Calculated properties

Q: What does SCAN give for MoTi2Zr [P4/mmm, No. 123]?
A: The volume is 18.0 Å³/atom.

Q: What does HSE give for hexagonal-diamond Ge (under +3% shear between [0001] and [1-100])?
A: The calculated smallest direct gap is 0.287 eV.